Calculated properties

At the PW6B95-D3(BJ)//ωB97X-D3(BJ) (ωB97X-V for some structures) level, the post-reactive complex for WH₃(O)F + SiH₄ → WH₄(O) + SiH₃F (ligand exchange, gas phase) (spin-zero state) (remark: not checked against measurements) shows a relative enthalpy at 298 K (vs. separated reactants) of -30.3 kJ/mol.
At the r2SCAN-D4//ωB97X-D3(BJ) level, the pre-reaction complex of the gas-phase oxidative addition IrCl₃ + N₂H₄ → Ir(NH₂)₂Cl₃ (multiplicity = 3) (remark: not checked against measurements; strong spin-orbit coupling is left out) shows a relative enthalpy at 298 K (vs. separated reactants) of -183.9 kJ/mol.
According to r2SCAN-D4//ωB97X-D3(BJ), the product complex of the gas-phase ligand exchange Ir(Me-amd)(CO)2 + Al(CH3)3 → Ir(CH3)(CO)2 + Al(Me-amd)(CH3)2 (singlet; Me-amd: N,N'-dimethylacetamidinate) (remark: not checked against measurements) has a relative enthalpy at 298 K (vs. separated reactants) of -175.4 kJ/mol.
According to ωB97M-V//ωB97X-D3(BJ), the pre-reactive complex for the protonolysis reaction TaBr₄F + HF → TaBr₃F₂ + HBr in the gas phase (spin-zero state) (remark: not checked against measurements) has a relative enthalpy at 298 K (vs. separated reactants) of -29.0 kJ/mol.